First-principles data

Compound	Case	Functional	Remark	Isotropic hyperfine parameter for ⁶⁹Ga [MHz]	⁶⁹Ga hyperfine tensor eigenvalue closest to zero [MHz]	Intermediate-magnitude ⁶⁹Ga A-tensor principal component [MHz]	Principal ⁶⁹Ga HFCC (largest in magnitude) [MHz]
InGaZnO4 in the amorphous state	Ga atom (neighbours O at 1.81, 1.84, 1.84 and 1.91 Å; nearest metal In at 2.93 Å; 2.99 Å from the defect) at interstitial H (charge 0; as H on metal; nearest metals Zn at 1.8 Å, Zn at 2.7 Å, Ga at 3.0 Å, Ga at 3.3 Å and Ga at 3.3 Å)	HSE06 on r2SCAN geometries	a learned potential made the glass; this method's Ga and In couplings were 30 to 70% too small in two measured radicals; the isotropic part lacks core polarization; this form is never the stable one in HSE06	-15.2	-14.8	-15.3	-15.6
Ga2O3 in the amorphous state	Ga atom (neighbours O at 1.83, 1.85, 1.86 and 1.88 Å; nearest metal Ga at 2.94 Å; 3.86 Å from the defect) at an O vacancy holding two H (charge +1; as one H on metal and a hydroxyl; the missing O was bonded to 3 Ga; nearest metals Ga at 1.9 Å, Ga at 1.9 Å, Ga at 2.5 Å, Ga at 3.3 Å and Ga at 3.5 Å)	r²SCAN	not checked against measurements; a learned potential made the glass; this method's Ga and In couplings were 30 to 70% too small in two measured radicals; the isotropic part lacks core polarization; this form is never the stable one in HSE06	113	109	110	120
amorphous oxide of Ga and Zn in the atomic ratio 5:1	Ga atom (neighbours O at 1.85, 1.88 and 1.90 Å; nearest metal Ga at 2.97 Å; 1.68 Å from the defect) with the most spin in its sphere at an O vacancy (charge +1; the missing O was bonded to 3 Ga; nearest metals Ga at 1.7 Å, Ga at 1.8 Å, Ga at 2.3 Å, Ga at 3.4 Å and Ga at 3.4 Å)	r²SCAN	not checked against measurements; a learned potential made the glass; this method's Ga and In couplings were 30 to 70% too small in two measured radicals; the isotropic part lacks core polarization; this form is never the stable one in HSE06	2087	2017	2020	2224